DFT results

| formula | space group | case | method | V/N [Å3/atom] |
|---|---|---|---|---|
| SiGe | P3m1 | +4.5% biaxial strain in the (0001) plane | r2SCAN | 23.0 |